Simulation summary

## methylated amorphous SiO2 with 2.8 Si-CH3/nm² and 1.4 OH/nm² (model of SiOCH), H2O adsorbed on a full inhibitor layer of bis(dimethylamino)dimethylsilane (bound by SiMe2(NMe2)2 + H* → SiC4H12N* + C2H7N; 0.7 per nm²), 1.45 nm² surface unit cell
transition-state theory on HSE06-D3(BJ)//r²SCAN+rVV10 results
remark: r2SCAN+rVV10 missed its lab check on layers' densities and losses; one patch of a glass that a learned potential made; the slab may have a lower form
Arrhenius desorption activation energy of the intact molecule at 250 °C: 0.19 eV
log10 of the first-order rate constant for molecular desorption in s⁻¹ at 150 °C: 12.3
log10 of the first-order rate constant for molecular desorption in s⁻¹ at 250 °C: 12.7
log10 of the first-order rate constant for molecular desorption in s⁻¹ at 350 °C: 13.0
log10 of the first-order rate constant for molecular desorption in s⁻¹ at 450 °C: 13.2